Calculated properties

* Mg4InSn in P4/mmm: DFT (r2SCAN) field gradient Vzz (Mg) -0.07 ×10²¹ V/m², field gradient's asymmetry (Mg) 0.09, quadrupole coupling size (Mg) 0.351 MHz, highest NQR line (Mg) 0.105 MHz, field gradient Vzz (In) -6.82 ×10²¹ V/m², field gradient's asymmetry (In) 0.00
* Sc2Pt9In in P4/mmm: DFT (r2SCAN) shear modulus 86.5 GPa, Young's modulus 229 GPa, Poisson ratio 0.33, density 17.1 g/cm³, hydrostatic bulk modulus 219 GPa, universal anisotropy index 0.23
* GdYO2 in R-3m: DFT (r2SCAN) interband ε2 (0.5 eV) 32, interband ε2 (0.75 eV) 18, interband ε2 (1 eV) 12, interband ε2 (1.25 eV) 10, interband ε2 (1.5 eV) 12, interband ε2 (2 eV) 6.7
* EuPtGe in P213, 151Eu Mössbauer spectrum: DFT (r2SCAN) isomer shift against EuF3 (Eu) -9.2 mm/s, quadrupole coupling (Eu) 5.36 mm/s, field gradient Vzz (Eu) 4.27 ×10²¹ V/m², field gradient's asymmetry (Eu) 0.00